DFT results

## Ba4CaTe5 (I4/mmm), (110) in-plane biaxial strain of +2.4%
PBE0 results
remark: without LO-TO splitting
highest zone-center phonon: 151 cm⁻¹